Calculated properties

When the band of the rock of CH3 bonded to C (mixed with the rock of CH2 bonded to C and N; the 3rd highest in wavenumber of 3 such; 2 modes per cell) at the reacting site after the step N-H* + Hf(NEtMe)4 → N-Hf(NEtMe)3* + HNEtMe on α-cristobalite SiO2(101) surface with 4.9 NH2/nm² (1.6 nm² cell) is calculated with r2SCAN+rVV10 (remark: one of several forms of this termination; the product may have lower forms), the proportion of the band due to the named motion is 44 %.